compound  symmetry  functional  net magnetization [μB/atom]
Ba7SrTi8O24  I4mm  r²SCAN  0.0